First-principles data

Ti substituting for Al at the Σ3 (112)[1-10] symmetric tilt grain boundary in CsCl-type NiAl, 1.24 solute atoms per nm² by RPBE (remark: not checked against measurements) -> segregation energy relative to the equivalent site in bulk NiAl (negative if bound), most stable site -0.05 eV